With r2SCAN+rVV10, we obtain for MnSbSe5 (space group P2_1/m, No. 11) an average distance from the Sb site to its 8 nearest neighbors of 3.056 Å.